Computed values

Within rev-vdW-DF2, atomic Ru adsorbed on Ru(0001) precovered with 1.9 C6H6 per nm² (1.59 nm² cell) is found to have a minimum Ru(ads)-Ru(surf) bond distance of 2.38 Å.